DFT results

Fe3N2 (Pnma), (100) surface, 11.4 Å film; PBEsol (remark: doubtful); near-Fermi-level density of states (DOS, window half-width ≈ 0.2 eV): 0.892 states/eV per atom; spin polarization ratio near the Fermi energy: -16.67 %; highest spin moment of any atom: 1.843 μB
Hf2TaAu (P4/mmm), Mo substituting for Ta, 1 in 8; PBEsol; near-Fermi-level density of states (DOS, window half-width ≈ 0.4 eV): 0.929 states/eV per atom
Mg3Sc4Rh (P4/mmm), (110) surface, 11.5 Å film; r2SCAN+D3(BJ)-ATM (remark: doubtful: it includes the strain energy of another functional's geometry); surface energy γ: 1.3 J m⁻²
RhSb, (001) thin film, around 10 angstroms thick, outermost antimony swapped out for bismuth; PBEsol; average nearest-neighbor distance: 2.597 Å; vertical distance between the top and bottom atoms: 8.752 Å; distance from a substituent to the closest unsubstituted atom of the slab: 2.737 Å
alpha-MoO₃, Zr at the Mo position (Zr_Mo), x_Zr = 25%; r2SCAN+rVV10; lattice parameter a: 12.95 Å; unit-cell edge length b: 3.726 Å; lattice constant c: 4.125 Å; average nearest-neighbor distance at the 4-coordinate dopant site: 2.022 Å; atomic volume change ΔΩ/Ω0: 0.109 %
Sc₃Ru₂IrAl₃ (P-62m); LDA; near-Fermi-level density of states (DOS, window half-width ≈ 0.2 eV): 0.735 states/eV per atom
Sc₈Sn₃Bi (I4mm); MACE-MPA-0 (machine-learned potential); V/N: 24 A^3/atom
Sn₂Sb₂Se₅ (P-3m1); HSE06 (remark: doubtful: the k-points may have missed a band edge, or a crossing of bands); calculated widest gap in the density of states around EF: 0.407 eV; calculated E_LUMO − E_HOMO: 0.407 eV
Hf₅C₄N (Immm), (010)-oriented surface, 9.2 Å thick layer; r2SCAN; near-Fermi-level density of states (DOS, window half-width ≈ 0.2 eV): 0.182 states/eV per atom
SrLu₂O₄ (I4₁/amd), S at the O position (S_O), sublattice concentration 1/16; MACE-MPA-0 (machine-learned potential); substitution energy E_sub: 3.2 eV
USbAsO₆ (Cm), 2D sheet, 2-layer slab; r2SCAN+D3(BJ); cleaving energy: 0.6 J m⁻²
Hf₄Zr₂FeAs₂ (Amm2); vdW-DF-cx; E_f: -0.7 eV per atom
LaFeCN (P4/nmm), (100)-oriented surface, 3.6 Å thick layer; PBEsol+DMFT; calculated VBM–CBM gap: 0.0 eV
NaO₃ (Imm2), (010)-oriented surface, 10.8 Å thick layer; r2SCAN; surface energy γ: 0.6 J m⁻²
CaNi₂O₅ (Pmmn), (100)-oriented surface, 3.6 Å thick layer; r2SCAN; E_vac − E_VBM: 5.5 eV
GdAg₂ (I4/mmm), (001)-oriented surface, 13.9 Å thick layer; PBEsol; surface energy γ: 1.3 J m⁻²
Ga₆Te₄SeS (Cm); r2SCAN+D4; CBM effective mass: 0.33 m0
Zn₈S₅Te₃ (P3m1), Cd at the Zn position (Cd_Zn) (site 6 of 8), sublattice concentration 1/32; B3LYP; calculated widest gap in the density of states around EF: 1.439 eV; calculated E_LUMO − E_HOMO: 1.439 eV
La₃Cu₂Sn₂ (Immm), (100)-oriented surface, 6.6 Å thick layer; r2SCAN+D3(BJ)-ATM (remark: doubtful: it includes the strain energy of another functional's geometry); surface energy γ: 1.3 J m⁻²
AgBiF₄ (P4/mmm), (101)-oriented surface, 9.8 Å thick layer; HSE06; electron affinity χ: 3.5 eV
Ba2SrWO6 (C2/m); PBEsol; E_f: -2.8 eV per atom
Rb₂LaOsO₆ (Fm-3m), (110)-oriented surface, 6.0 Å thick layer; HSE12s; near-Fermi-level density of states (DOS, window half-width ≈ 0.2 eV): 0.441 states/eV per atom
V₄InC₂Sb (P-6m2), Hg at the In position (Hg_In), sublattice concentration 1/4; HSE06; substitution energy E_sub: 0.3 eV
Ge, substitutional vanadium dopant, sublattice concentration 1/54; LDA (remark: doubtful: the moment doesn't fit the electron count, so bands are partly filled on this k-mesh); net spin magnetic moment per cell: 1.578 μB; highest spin moment of any atom: 1.464 μB
Ga₄Se₃S (P-6m2); rVV10; bulk elastic modulus: 32 GPa
α-MnMoO₄ (C2/m), Ga at the Mn position (Ga_Mn) (site 2 of 2), sublattice concentration 1/4; r2SCAN+rVV10 (remark: not the ground state); substitution energy E_sub: 1.8 eV
Ba₂AuInO₄ (P4/mmm), neutral Ba vacancy (V_Ba), cell size N_atoms = 32; LDA (remark: doubtful: the moment doesn't fit the electron count, so bands are partly filled on this k-mesh); net spin magnetic moment per cell: 1.778 μB; highest spin moment of any atom: 0.128 μB
Rb₂NaRhF₆ (Fm-3m), (110)-oriented surface, 9.0 Å thick layer; r2SCAN+D3(BJ); E_vac − E_VBM: 5.4 eV
PtSbSe (P2₁3), Bi at the Sb position (Bi_Sb), sublattice concentration 1/16; r2SCAN+SOC (remark: doubtful: it includes the strain energy of another functional's geometry); substitution energy E_sub: 0.4 eV
Ta₃CSe₃, neutral Ta vacancy (V_Ta) in a sheet, cell size N_atoms = 28; r2SCAN+D3(BJ) (remark: doubtful); vacuum work function: 5.1 eV
PdGa₃Sn (P2₁/m), (010)-oriented surface, 5.8 Å thick layer; r2SCAN (remark: doubtful); near-Fermi-level density of states (DOS, window half-width ≈ 0.2 eV): 0.370 states/eV per atom
Rh₂Pd (P-3m1), neutral B interstitial defect (Bᵢ), 27-atom simulation cell, Pd-rich chemical potentials; PBEsol; E_f: -0.4 eV